Formula & Space group & Case & Theory & Remark & Result \\
\hline
monoclinic Bi2WO6 & #12 & [010] axis strained by -4.5%, remaining dimensions unchanged & GW (G0W0@r2SCAN) & - & calculated band gap 3.1 eV \\
tetragonal IrAuCd2In2 & #123 & - & r²SCAN & - & DOS near EF (about ±0.4 eV) 0.433 states/eV per atom \\
monoclinic PbSn2ZnS4 & #10 & with the lattice vectors of PbSn2ZnSe4 & r²SCAN & - & mean nearest-neighbour distance 2.729 angstrom; ⟨d⟩ from the S site to its 6 NNs 2.968 angstrom \\
monoclinic Mg4S2I3Br & #8 & - & r2SCAN+D3(BJ)-ATM & - & total (electronic + ionic) dielectric constant 10 \\
GaAl6NAs6 & Cm & - & PBEsol & - & cell volume per atom 21 Å^3/atom \\
tetragonal La3Mg4Lu & #123 & +0.75% equibiaxial strain in (001) & PBEsol & - & DOS near EF (about ±0.2 eV) 0.994 states/eV per atom; total energy per atom referenced to zero strain 0.450 meV/atom; half-trace of the in-plane stress tensor (compression negative) 0.301 GPa \\
trigonal HfRuBr6 & #162 & - & B1WC & - & calculated direct band gap 2.834 eV \\
monoclinic InSiGe2C3N & #6 & with the lattice vectors of GaSiGe2C3N & r²SCAN & - & harmonic mean of the directional hole effective masses 0.576 mₑ \\
cubic PbHfO3 & - & - & G0W0+BSE & doubtful: the result may have an error that comes from the set-up or the analysis & reflectance at 589 nm 22.97 %; refractive index at 589 nm 2.841 \\
rhombohedral Pb2CdSnSe4 & #166 & - & HSE06 & - & calculated band gap 0.6 eV \\
trigonal InMnGaCl6 & #149 & ↑↓↑↓ spin stacking of (0001) planes & HSE06 & doubtful: it includes the strain energy of another functional's geometry & ΔE vs. FM start -0.40 meV per Mn atom \\
orthorhombic Sr2Pd2Al & #43 & -1% equibiaxial strain in (001) & PBEsol & - & DOS near EF (about ±0.2 eV) 0.535 states/eV per atom; total energy per atom referenced to zero strain 1.695 meV/atom; half-trace of the in-plane stress tensor (compression negative) -1.007 GPa \\
GaNi2Al & Fm-3m & - & PET-OMat-S (machine-learned potential) & - & bulk modulus 156 GPa \\
orthorhombic YCo2B2 & #70 & with the lattice vectors of YIr2B2 & v2-sregTM & - & calculated band gap 0.0 eV \\
cubic Hg3PbTe4 & #215 & - & MACE-MPA-0 (machine-learned potential) & - & polycrystalline shear modulus in the Voigt-Reuss-Hill approximation 2.30 GPa; VRH Young's modulus 6.74 GPa; elastic constant C11 40.57 GPa; elastic constant C12 32.42 GPa; elastic constant C44 1.53 GPa; isotropic Poisson ratio (VRH) 0.468 \\
tetragonal Ni5GeSi & #123 & - & TM & - & cell volume per atom 11 Å^3/atom \\
V2CoNi3 & P4/mmm & - & PET-OMat-S (machine-learned potential) & - & formation energy per atom -0.1 eV per atom \\
TiNb3CN3 & P3m1 & - & vdW-DF3-opt2 & - & DOS near EF (about ±0.2 eV) 0.442 states/eV per atom \\
tetragonal MgAg2GeTe4 & #121 & - & r²SCAN & - & formation energy per atom -0.3 eV per atom \\
trigonal CaMg5As4 & #164 & - & PET-MAD-S 1.6 (machine-learned potential) & - & formation energy per atom -0.9 eV per atom \\
tetragonal Ce2Se2BrCl & #115 & [001] axis strained by +2%, remaining dimensions unchanged & PET-OMat-S (machine-learned potential) & - & total energy per atom referenced to zero strain 3.625 meV/atom; longitudinal stress in uniaxial tension (+) or compression (−) 2.160 GPa \\
tetragonal Sc2Pd9Ga & #123 & - & PBEsol & - & DOS near EF (about ±0.4 eV) 0.661 states/eV per atom; polycrystalline shear modulus in the Voigt-Reuss-Hill approximation 62.93 GPa; VRH Young's modulus 168.5 GPa; elastic constant C11 223.0 GPa; elastic constant C12 146.2 GPa; elastic constant C13 152.8 GPa \\
In3AlGa2P3Sb3 & P31m & P31m order with 33% unlike pairs & r²SCAN & - & relative energy taking the P31m atomic ordering with 67% unlike-species pairs as zero -0.255 meV/atom \\
WAlO4 & Cmmm & -0.75% uniaxial strain along [010] & PET-OMAD-S (machine-learned potential) & - & total energy per atom referenced to zero strain 0.717 meV/atom; longitudinal stress in uniaxial tension (+) or compression (−) -2.575 GPa \\